Simulation summary

R3m-phase InGaZnO₄ doped on the Ga site at W/(W + Ga) = 11.1 at.% (1.4×10²¹ W atoms/cm³), crystal with separate Ga and Zn layers, neutral dopants in a periodic supercell, undoped r2SCAN lattice parameters, Cs site symmetry, without SOC by HSE06 on r2SCAN geometries (remark: not checked against measurements; another form is close in energy, and other methods may prefer it) → mean energy of the majority-spin W d level in the conduction band (above the valence band edge) 5.10 eV, bottom of the majority-spin W d level in the conduction band (above the valence band edge) 5.01 eV, top of the majority-spin W d level in the conduction band (above the valence band edge) 5.17 eV, filling of the majority-spin W d level in the conduction band 0.0 %, share on W of the majority-spin W d level in the conduction band 64 %
W-substituted β-Ga₂O₃ (C2/m, W on Ga sites, W/(W+Ga) = 8.33 at.%, 3.2×10²¹ cm⁻³), ordered neutral dopants, site CN = 6 (O neighbors), undoped-host lattice (r2SCAN), site sym. m, w/o SOC by LAK on r2SCAN geometries (remark: not checked against measurements) → mean energy of the majority-spin W d level in the conduction band (above the valence band edge) 3.38 eV, bottom of the majority-spin W d level in the conduction band (above the valence band edge) 2.93 eV, top of the majority-spin W d level in the conduction band (above the valence band edge) 3.64 eV, filling of the majority-spin W d level in the conduction band 100 %, share on W of the majority-spin W d level in the conduction band 79 %